Simulation summary

compound, symmetry, case, functional, remark, result
TiNb2WCo2, "I4mm, #107", -, optB88-vdW, -, density of states within about 0.4 eV of the Fermi level 1.125 states/eV per atom
IrCo7, R-3m, "(11-20) surface, 5.1 Å film", r²SCAN, -, calculated band gap 0.00 eV
Ga7AlP6As2, "Cmm2, #35", "Si substituting for As, 1/4 substitution", GGA-PBEsol, -, substitution energy 1.36 eV
Hf2Sn2PtSe10, Cm, "sheet, 1 layer", rVV10, -, formation energy -0.58 eV per atom
Y2MnSnO6, R3, -, HSE, -, calculated widest gap near the Fermi level 3.139 eV; calculated gap between filled and empty levels 3.139 eV; largest spin moment on one atom 4.561 μB
Ti4CoBi2, C2/c, "neutral Ti vacancy, 28-atom cell, from the pure elements", BEEF-vdW, doubtful: it includes the strain energy of another functional's geometry, formation energy 1.83 eV
Ca6VO8, "Fm-3m, #225", "Na substituting for Ca, 1/12 substitution", r²SCAN, -, spin polarisation near the Fermi level 98.30 %; net spin moment of the cell 1.001 μB; largest spin moment on one atom 0.522 μB
Y2Cu4AlGa3, Amm2, -, GGA-PBEsol, -, volume 16.7 Å³ per atom
CdAs2, "P21/c, #14", "(001)-oriented surface, 4.1 Å thick", r²SCAN, -, mean distance to the nearest neighbour 2.421 Å; distance between the film's outermost nuclei 3.862 Å; shortest distance between two atoms 2.286 Å
Ta3Mo2Rh, "Cmmm, #65", "(010)-oriented surface, 20.1 Å thick", r²SCAN, -, surface energy 3.35 J/m²
CaZrNb2O8, "I-4m2, #119", -, DD-RSH-CAM, -, calculated band gap 6.00 eV
NbAu2, I4/mmm, -, vdW-DF2, -, density of states within about 0.4 eV of the Fermi level 0.713 states/eV per atom
In3Ga4Ge2, "P-62m, #189", "(10-10)-oriented surface, 18.8 Å thick", r²SCAN, -, surface energy 0.46 J/m²
Ti8Al3, "C2/m, #12", "neutral Ti vacancy (site 1 of 4), 33-atom supercell", GGA-PBEsol, -, density of states within about 0.4 eV of the Fermi level 1.097 states/eV per atom
CaMg2Cu2, "C2/m, #12", -, GGA-PBEsol, -, formation energy -0.08 eV per atom
Ca3Pd2Ag, "P4/mmm, #123", "(110)-oriented surface, 5.0 Å thick", r2SCAN+SOC, -, work function 2.62 eV
CaCo4P2, "P42/mnm, #136", -, r2SCAN+rVV10, "doubtful: a missing or small moment may come from starting with too little spin, or none", density of states within about 0.4 eV of the Fermi level 0.829 states/eV per atom
cubic ZnO2, -, "Pd substituting for Zn, 1/16 substitution", r²SCAN, -, net spin moment of the cell 2 μB; largest spin moment on one atom 1.284 μB
NbPd4, "I4/m, #87", "(100)-oriented surface, 9.4 Å thick", r²SCAN, -, density of states within about 0.2 eV of the Fermi level 0.632 states/eV per atom
NiAu4Cu5, "P4/mmm, #123", -, EAM (force field), -, shear modulus (Hill average) 32.00 GPa; Young's modulus (Hill average) 88.35 GPa; elastic constant C11 177.3 GPa; elastic constant C12 89.82 GPa; elastic constant C13 116.3 GPa; elastic constant C33 123.4 GPa
UH2O4, Cmce, "N substituting for O (2-fold site), 1 in 24", BEEF-vdW, doubtful: it includes the strain energy of another functional's geometry, substitution energy 5.55 eV
SrPd2Al, "Pmmn, #59", "(010)-oriented surface, 13.8 Å thick", HSE, doubtful, density of states within about 0.2 eV of the Fermi level 0.252 states/eV per atom
CaPd4Bi2, "P42/mnm, #136", "Sr substituting for Ca, 1/4 substitution", r2SCAN+SOC, -, density of states within about 0.4 eV of the Fermi level 0.501 states/eV per atom
YZr4Ru5, "P4/mmm, #123", -, rev-vdW-DF2, -, density of states within about 0.4 eV of the Fermi level 0.340 states/eV per atom
Sr2HfS4, "Pbam, #55", -, r²SCAN, -, formation energy -2.20 eV per atom
Cr2Ni13, "P-1, #2", -, GGA-PBEsol, -, density of states within about 0.4 eV of the Fermi level 1.569 states/eV per atom
HfZr2N, "Cmc21, #36", "neutral N vacancy, 32-atom supercell", GGA-PBEsol, -, density of states within about 0.4 eV of the Fermi level 0.709 states/eV per atom
Ti5MnRh4, "P4/mmm, #123", "(110)-oriented surface, 6.3 Å thick", GGA-PBEsol, doubtful, spin polarisation near the Fermi level -9.41 %
Hf3Ti2S5Se5, "Cm, #8", "2D form, 1-layer-thick film", HSE12, -, calculated band gap 1.16 eV
Au4In3Sb3, "P3m1, #156", "(11-20)-oriented surface, 9.1 Å thick", GGA-PBEsol, -, work function 4.37 eV
Li2UBr6, "P-31c, #163", -, r2SCAN+D3(BJ), not the ground state, largest spin moment on one atom 1.948 μB
Zr2InN, -, "(11-20)-oriented film, thickness ≈ 10 Å, indices referred to the ordered cell, Ga substituted for the outermost In", GGA-PBEsol, -, mean distance to the nearest neighbour 2.379 Å; height between the outermost atoms 7.970 Å; distance from a replaced site to the nearest atom of the rest of the film 2.930 Å